First-principles data

1. Sn3Si5Ge4 (space group P31m): GFN1-xTB (tight binding) aggregate compressional wave velocity VP 4.869 km/s, transverse wave speed cT in a polycrystalline solid 2.441 km/s, θD from elastic constants 277.7 K
2. In2Ga2Al2Sb5As (space group P3m1), dopants far apart: rSCAN calculated highest occupied to lowest unoccupied eigenvalue gap 0.044 eV
3. PbCdSSe (space group R3m), S_Se^{×} center, 28-atom cell, μi = μi(pure element): LAK (remark: doubtful: it includes the strain energy of another functional's geometry) formation enthalpy -0.38 eV
4. CdS (space group I-4m2), under +2% of biaxial strain in the (001) plane: PBE0@PBE calculated widest DOS gap near the Fermi level EF 2.493 eV, calculated highest occupied to lowest unoccupied eigenvalue gap 2.493 eV; vs observed: unstrained CdS (β): band gap 2.5 eV (single crystal)
5. Al2Cu (space group C2/m), C_i^{×} center, periodic cell with 36 atoms: revPBE+D3(BJ) density of states within about 0.4 eV of the Fermi energy 0.337 states/eV per atom
6. Nb3Ga2 (space group P4/mbm), V_Nb^{×} center (6-fold site), 30-atom cell, Ga-rich growth conditions: r²SCAN formation enthalpy 2.72 eV
7. theta-Al2O3 (space group C2/m): PBE0@PBE calculated widest DOS gap near the Fermi level EF 7.010 eV, calculated highest occupied to lowest unoccupied eigenvalue gap 7.010 eV; vs observed: band gap 7.4 eV (θ)
8. L12 Zr3Al: PBEsol density of states within about 0.2 eV of the Fermi energy 0.724 states/eV per atom, average electron speed at the Fermi level 3.362 10⁵ m/s